When the antipolar Pbca phase of HfO₂ with Ba substituted on 6.25% of the cation sites and 3.12% of the O sites vacant for charge compensation (clamped to the polar phase's (111) plane at +2% biaxial strain, in its own lowest orientation, one quasi-random Hf30Ba2O62 cell) is calculated with DFT (r2SCAN) (remark: not checked against measurements), the calculated band gap (counting any defect levels) is 4.60 eV.
We ran HSE06 on r2SCAN+rVV10 geometries on HfO₂:La (Pca2₁, 12.5% cation-site substitution, 3.12% of O sites vacant for charge balance) ((001) film at -2% biaxial strain, one quasi-random Hf28La4O62 cell, uniform polarization reversal with oxygen crossing the cation planes, through Pbcm) (remark: the polar phase is strongly distorted) and found that its calculated band gap (at the transition state) is 4.47 eV.
When the antipolar Pbca phase of ZrO₂ with Sc substituted on 12.5% of the cation sites and 3.12% of the O sites vacant for charge compensation (clamped to the polar phase's (001) plane at +2% biaxial strain, in its own lowest orientation, one quasi-random Zr28Sc4O62 cell) is calculated with DFT (r2SCAN) (remark: not checked against measurements), the calculated band gap (counting any defect levels) is 4.13 eV.
When antipolar orthorhombic (Pbca) ZrO2 with Nd on 6.25% of the cation sites and compensating vacancies on 1.56% of the O sites (clamped to the polar phase's (001) plane at -2% biaxial strain, in its own lowest orientation, one quasi-random Zr30Nd2O63 cell) is calculated with DFT (r2SCAN) (remark: not checked against measurements; 4f levels left out), the calculated band gap (counting any defect levels) is 3.97 eV.
We ran HSE06 on r2SCAN+rVV10 geometries on a vdW heterojunction of 1L CdCl₂ on 1L HfSe₂ with antiparallel AbC-BaC stacking order (sites lettered from the bottom, anions in capitals, strained to a common lattice) (remark: not checked against measurements) and found that its calculated band gap is 1.36 eV.
We ran DD-PBE0 on r2SCAN+rVV10 geometries on Hf-site-substituted SrHfO₃ in the perovskite structure (2 Sn per 8 f.u.) (one quasi-random cell, stress-free, space group P21/m) (remark: not checked against measurements) and found that its calculated band gap is 6.00 eV.
We ran rev-vdW-DF2 with spin-orbit coupling on a bilayer of α-In2Se3-type Al2Te3 (fourfold side down) on α-In2Se3-type Al2Te3 (fourfold side up) in AcBbA CbBaC stacking (sites lettered from the bottom, anions in capitals) (remark: not checked against measurements) and found that its calculated band gap is 0.71 eV.
We ran HSE06 on r2SCAN+rVV10 geometries on a bilayer of MoSiGeN4 (N-Ge-N-Mo-N-Si-N from the bottom) on MoSiGeN4 (N-Si-N-Mo-N-Ge-N from the bottom) in AbBcBbA BaAcAaB stacking (sites lettered from the bottom, anions in capitals) (remark: not checked against measurements) and found that its calculated band gap is 1.77 eV.
When Al/W co-doped tetragonal HfO₂ (P42/nmc) with 12.5% Al and 6.25% W on the cation sites (stress-free, one quasi-random Hf26Al4W2O64 cell) is calculated with HSE06 on r2SCAN+rVV10 geometries (remark: not checked against measurements; the tetragonal cell is distorted, and is tetragonal only on average), the calculated band gap (counting any defect levels) is 4.28 eV.
We ran DFT (LDA) on t-Hf₀.₅Zr₀.₅O₂ (space group P42/nmc) with 3.12% Sr on cation sites, 1.56% compensating V_O and 1.56% uncompensated V_O, each per O site (stress-free, one quasi-random Zr16Hf15SrO62 cell) (remark: not checked against measurements; the tetragonal cell is distorted, and is tetragonal only on average) and found that its calculated band gap (counting any defect levels) is 1.06 eV.
When wz-AlN:Zn,Zr with 16.7% Zn and 16.7% Zr as percentages of all cation sites ((0001) film at -3% biaxial strain, one quasi-random Al32Zn8Zr8N48 cell, uniform polarization reversal through the layered hexagonal structure) is calculated with HSE06 on r2SCAN+rVV10 geometries, the calculated band gap (at the transition state) is 2.81 eV.
We ran HSE06 on r2SCAN+rVV10 geometries on wz-AlN:Ca,Ti with 16.7% Ca and 16.7% Ti as percentages of all cation sites ((0001) film at -2% biaxial strain, one quasi-random Al32Ca8Ti8N48 cell, uniform polarization reversal through the layered hexagonal structure) and found that its calculated band gap (at the transition state) is 1.71 eV.
When a heterobilayer of PtSSe over PtS₂, stacked AbC AcB, with atomic planes S, Pt, Se from the bottom up in the upper layer (sites lettered from the bottom, anions in capitals, strained to a common lattice) is calculated with rev-vdW-DF2 (remark: not checked against measurements), the calculated band gap is 0.81 eV.
When co-substituted antipolar Pbca-HfO₂ with Sc at a cation fraction of 6.25% and H at an anion fraction of 3.12% (stress-free, one quasi-random Hf30Sc2O62H2 cell) is calculated with DFT (r2SCAN) (remark: not checked against measurements), the calculated band gap (counting any defect levels) is 4.75 eV.
We ran HSE06 on r2SCAN+rVV10 geometries on a vdW heterojunction of 1L CdCl₂ on 1L ZrSe₂ with antiparallel AbC-BaC stacking order (sites lettered from the bottom, anions in capitals, strained to a common lattice) (remark: not checked against measurements) and found that its calculated band gap is 1.22 eV.
We ran HSE06 on r2SCAN+rVV10 geometries on monoclinic (P21/c) ZrO2 with Y on 6.25% of the cation sites and Nb on 6.25% of the cation sites (clamped to the polar phase's (001) plane at +2% biaxial strain, in its own lowest orientation, one quasi-random Zr28Y2Nb2O64 cell) (remark: not checked against measurements) and found that its calculated band gap (counting any defect levels) is 4.56 eV.